Simulation summary

We ran r²SCAN on NbSc$_{7}$N$_{8}$ (Fm$\bar{3}$m) and found that its compression modulus is 229 GPa. We ran HSE on SnBeCu$_{2}$Te$_{4}$ (I$\bar{4}$) and found that its calculated direct gap E$_{g}$^dir is 1.10 eV, its calculated E$_{gap}$ with SO coupling is 0.67 eV, its crystallographic density D$_{x}$ is 5.85 g/cm3 and its decomposition energy (negative if stable) is -4 meV per atom. We ran r2SCAN+rVV10 on BiZrCa (P4/nmm) and found that its atomic volume is 28 A^3/atom. When a (112) slab of L10 ZnPd is calculated with r2SCAN+rVV10, the surface energy per unit area is 1.9 J m⁻². We ran r²SCAN on a (160) slab of Ga$_{3}$SiCN$_{3}$ (Pmn2$_{1}$) and found that its surface energy per unit area is 2.2 J m⁻². When a (010) slab of AgMg$_{2}$Eu (Cmcm) is calculated with r²SCAN, the E$_{ad}$ (intact NH$_{3}$, r2SCAN) is -0.75 eV. When Hg5Ga2Se8 (I-4m2) is calculated with HSE, the calculated direct gap E$_{g}$^dir is 0.93 eV and the calculated E$_{gap}$ with SO coupling is 0.80 eV. We ran the study of adsorption in HSE06+D4 (starting from r2SCAN's structures) on a (11$\bar{2}$0) slab of Au$_{7}$CaBa$_{12}$ (R$\bar{3}$) and found that its energy of adsorption of hydrogen from D4-corrected HSE06 is -0.58 eV, its HSE06-D4 adsorption energy of CO is -1.26 eV and its HSE06+D4 adsorption energy difference ΔE_H* − ΔE_CO* is 0.68 eV. We ran r²SCAN on Mg$_{2}$BaF$_{6}$ (P4/mmm) and found that its compression modulus is 80 GPa. We ran r²SCAN on Ta$_{7}$Nb$_{8}$C$_{16}$Bi (P$\bar{1}$) and found that its modulus of rigidity is 202 GPa and its Young's modulus (Y) is 493 GPa. We ran r²SCAN on GaFe$_{3}$Ta$_{2}$ (P6$_{3}$/mmc) and found that its crystallographic density D$_{x}$ is 12.14 g/cm3, its decomposition energy (negative if stable) is -37 meV per atom, its cohesive energy E$_{c}$ is 5.67 eV per atom and its density of states at the Fermi level is 0.69 per eV per atom. We ran rev-vdW-DF2 on Bi$_{3}$Ag (Cmcm) and found that its crystallographic density D$_{x}$ is 10.66 g/cm3, its decomposition energy (negative if stable) is 100 meV per atom and its density of states at the Fermi level is 0.50 per eV per atom. When Pt$_{4}$Ti$_{3}$Sb$_{4}$ (I$\bar{4}$2m) is calculated with r²SCAN, the ΔE$_{f}$ is -0.9 eV per atom. We ran r²SCAN on NiHfSi (Pnma) and found that its crystallographic density D$_{x}$ is 10.18 g/cm3, its decomposition energy (negative if stable) is -44 meV per atom, its cohesive energy E$_{c}$ is 6.14 eV per atom and its density of states at the Fermi level is 0.12 per eV per atom. We ran r²SCAN on CoFeZr (Imma) and found that its γ (most stable face and termination) is 2.22 J m⁻². We ran r²SCAN on Mn8Ni9Al18Bi (C2/m) and found that its ΔE$_{f}$ is -0.4 eV per atom. When CaC2-type YC$_{2}$ is calculated with r²SCAN, the crystallographic density D$_{x}$ is 4.49 g/cm3, the decomposition energy (negative if stable) is 56 meV per atom, the cohesive energy E$_{c}$ is 6.81 eV per atom and the density of states at the Fermi level is 0.25 per eV per atom. As measured, YC2 (I4/mmm) has a density of 4.53 g/cm³ (tetragonal) and a cohesive energy of 6.81 eV per atom (tetragonal, atomization energy from thermochemical data at 298 K). When Sm$_{2}$GeO$_{8}$B$_{2}$ (C2/c) is calculated with r²SCAN, the crystallographic density D$_{x}$ is 5.60 g/cm3 and the decomposition energy (negative if stable) is 134 meV per atom. When Th$_{3}$Ge$_{2}$ (P4/mbm) is calculated with r²SCAN, the crystallographic density D$_{x}$ is 10.48 g/cm3, the decomposition energy (negative if stable) is -2 meV per atom, the cohesive energy E$_{c}$ is 5.86 eV per atom and the density of states at the Fermi level is 0.82 per eV per atom. When it is measured, the density is 10.48 g/cm³ (tetragonal). We ran r²SCAN on the (111) surface of Ni2AuAl (P4/mmm) (remark: on (111), with the saddle 0.02 eV below the gas) and found that its dissociative adsorption barrier of gas-phase H$_{2}$O (r2SCAN) is 0.00 eV. We ran GGA-PBEsol on the (011) surface of CrB-type HfAl (Cmcm) and found that its work function is 3.9 eV. When Sn$_{12}$Ag$_{3}$VHf$_{20}$ (P$\bar{3}$1m) is calculated with GGA-PBEsol, the crystallographic density D$_{x}$ is 12.12 g/cm3, the decomposition energy (negative if stable) is 37 meV per atom and the density of states at the Fermi level is 0.72 per eV per atom. When NbRhGe (Pnma) is calculated with r2SCAN+rVV10, the modulus of rigidity is 102 GPa and the Young's modulus (Y) is 267 GPa. When Pd$_{4}$YLa (F$\bar{4}$3m) is calculated with r²SCAN, the calculated band gap is 0.0 eV. We ran r²SCAN on the point defect V$_{\mathrm{Te}}$ (q = 0) in ordered Mg$_{0.2}$Hg$_{0.4}$Cd$_{0.4}$Te (C2) and found that its change in net spin moment caused by a single vacancy is 0.00 μB. When the (110) surface of Ca6MgAg2 (Immm) is calculated with r²SCAN (remark: perhaps lowered by a distortion), the surface energy per unit area is 0.6 J m⁻². We ran HSE on M-type LuTaO4 (C2/c) and found that its calculated band gap is 5.8 eV. We ran r²SCAN on the (10-1) surface of Sc3SiSe2 (C2/c) and found that its work function is 3.5 eV. When Ru2VGe (Fm-3m) is calculated with r²SCAN (remark: the magnetic order is undecided), the magnetization M is 0.2 μ_B/atom. We ran r²SCAN on Y$_{2}$BaO$_{4}$ (Pnma) and found that its crystallographic density D$_{x}$ is 5.77 g/cm3, its decomposition energy (negative if stable) is -29 meV per atom and its cohesive energy E$_{c}$ is 6.68 eV per atom. When TaO$_{2}$ (I4$_{1}$/a) is calculated with r²SCAN, the crystallographic density D$_{x}$ is 10.11 g/cm3, the decomposition energy (negative if stable) is 40 meV per atom and the cohesive energy E$_{c}$ is 7.40 eV per atom. In experiments on TaO2 (tetragonal, rutile-related), the density is 10.4 g/cm³. When Nd3AgSiS7 (P63) is calculated with r2SCAN+rVV10 (remark: 4f moments left out), the magnetization M is 0.0 μ_B/atom.